Crystal  Space group  Method  Remark  Alloy formation enthalpy from the C2/m parent compounds Hf₂ZrS₂Se₄ and Hf₂ZrS₂Te₄ [meV per atom]
monoclinic ZrHf₂S₂Te₃Se  Cm  rMS-RPBEl  doubtful: it includes the strain energy of another functional's geometry  3.983